Calculations on a free-standing (001) film of 6 cation layers cut from θ (C2/m) Al2O3 (indexed on a 11.8 × 2.9 × 5.6 Å cell, 2×1 cell, with 1 × (3 O replaced by 2 N) on each face per 34 Å² cell) with r2SCAN+rVV10 (remark: not checked against measurements) yield a γ_surf (mean of both faces, relative to the crystal and free NH3 and H2O at 0 K) of 4.92 J/m², an energy relative to the bulk α (corundum, R-3c) phase and free NH3 and H2O at 0 K of 952.1 meV per cation, an energy of the crystal that it was cut from relative to the bulk α (corundum, R-3c) phase of 76.9 meV per cation, an energy of the substituted film plus released H₂O minus that of the bare film plus consumed NH₃, per 3 O replaced by 2 N of 4.684 eV, an absolute difference in E_vac between the top and bottom surfaces of 0.00 eV and a change in ionization potential relative to the bare film (from the bulk VBM, averaged over both surfaces) of -0.37 eV. Calculations on SiH3(NEt2) adsorbed on bare Si(100), with buckled dimers (p(2×2)) (non-dissociative adsorption, θ = 0.85 nm⁻²) with rev-vdW-DF2//r2SCAN+rVV10 (remark: the same calculation in r2SCAN+rVV10 missed its lab check; at best metastable, as a reacted form is lower in r2SCAN+rVV10) yield a binding energy to the surface (negative if bound) of -1.58 eV.